We ran PET-MAD-S 1.6 (machine-learned potential) on the (100) surface plane of Y5PdTe4 in No. 87 (9.5-Å-thick slab) and found that its surface formation energy is 0.9 J/m^2. When the (11-20) surface plane of MgCN2 in No. 166 (8.2-Å-thick slab) is calculated with r2SCAN, the surface formation energy is 0.8 J/m^2. We ran r2SCAN+rVV10 on the (100) surface of Ba2CuO3 in Immm (5.6 Å film) and found that its surface formation energy is 1.6 J/m^2. When the (010) surface plane of Rb2AgCl7 in No. 12 (13.7-Å-thick slab) is calculated with r2SCAN, the surface formation energy is 0.1 J/m^2. We ran WC on the (0001) surface plane of Ti3W4 in No. 166 (6.3-Å-thick slab) (remark: doubtful: it includes the strain energy of another functional's geometry) and found that its surface formation energy is 3.6 J/m^2. When the (11-20) surface of V6Mo in R-3 (11.1 Å film) is calculated with HSE06 (remark: doubtful: it includes the strain energy of another functional's geometry), the surface formation energy is 3.1 J/m^2. We ran LDA on the (110) surface plane of Ba5Sr4Mg in No. 123 (12.3-Å-thick slab) (remark: doubtful: it includes the strain energy of another functional's geometry) and found that its surface formation energy is 0.4 J/m^2. When the (100) surface plane of ZrZn2Sb in No. 119 (4.0-Å-thick slab) is calculated with PET-MAD-S 1.6 (machine-learned potential), the surface formation energy is 1.2 J/m^2.